Rb5Na7Lu4F24 (space group P21)
functional: r²SCAN
ρ: 4.59 g/cm3
E_hull (compound itself excluded from the hull): 29 meV/atom
E_coh per atom: 4.78 eV/atom